Within r2SCAN, an O atom (bonded to 1 Ga and 2 Zn; to 1 Ga and 3 Zn without the defect; 2.69 Å from the defect) at an O vacancy holding two H (charge +2; as one H on metal and a hydroxyl; the missing O was bonded to 1 In, 1 Ga and 1 Zn; nearest metals Ga at 1.8 Å, In at 2.4 Å, Zn at 2.5 Å, Zn at 3.0 Å and Ga at 3.6 Å) in amorphous InGaZnO4 (remark: such values missed their lab check; a learned potential made the glass) is found to have a C_Q(¹⁷O) of 3.95 MHz and an electric-field-gradient (EFG) asymmetry η of 0.29.
The reaction O-H* + Ru(EtCp)2 → O-Ru(EtCp)* + EtCpH (Ru(EtCp)2 = bis(ethylcyclopentadienyl)ruthenium) at a full inhibitor layer of octylphosphonic acid (bound by OctPO3H2 + OH* → PC8H18O3* + H2O; 0.7 per nm²) on methylated amorphous SiO2 (a model of SiOCH), with 2.8 Si-CH3 and 1.4 OH per nm² (1.45 nm² cell) was studied in r2SCAN+rVV10 (remark: not checked against measurements; one patch of a glass that a learned potential made; the slab may have a lower form), where its E<sub>TS</sub> − E(separated reactants) equals 1.60 eV, its surface reaction barrier starting from the adsorbed state equals 2.50 eV, its ΔE<sub>TS</sub>, inhibited minus uninhibited surface, each at its best site equals 0.42 eV, its reaction energy from the separated reactants to the adsorbed products equals 0.89 eV and its ΔE<sub>rxn</sub> (separated reactants → separated products) equals 2.33 eV.